At the r2SCAN on a learned potential's paths level, diffusion of interstitial Al in Al20Cr2Yb (space group Fd-3m, No. 227) (path: the easiest) shows an Em of 0.02 eV.
According to r2SCAN+U, β-VO5S has a shortest S–O distance of 1.47 Å and a shortest V–O distance of 1.61 Å.